DFT results

ordered Sn₀.₇₅Ge₀.₂₅ (P3m1, trigonal); PBE; enthalpy of formation 0.05 eV/atom
GeNi₃PtSi₃ (Pm, monoclinic); revTPSS (remark: doubtful: it includes the strain energy of another functional's geometry); enthalpy of formation -0.55 eV/atom